Formula	Space group	Theory	Result
BaAgAs	P63/mmc	HSE06+SOC	300 K intrinsic carrier concentration 7e+12 per cm³
LaPdHg	P-62m	DFT-r2SCAN	V_zz at the Hg nucleus -2.98 ×10²¹ V/m²; Hg-site field-gradient asymmetry parameter 0.95